First-principles data

zirconium aluminum nitride Zr6AlN (R-3, rhombohedral), (3-2-12) slab / r2SCAN / work function 3.49 eV